1. c-BN(001) covered by PdCu$_{3}$: r2SCAN with HSE06 band edges (remark: this method failed its lab check) Schottky barrier to the conduction band 3.82 eV, Schottky barrier to the valence band 1.96 eV
2. ZnSe(001) covered by PtAl$_{2}$: r2SCAN with HSE06 band edges (remark: this method failed its lab check) Schottky barrier to the conduction band 0.97 eV, Schottky barrier to the valence band 1.32 eV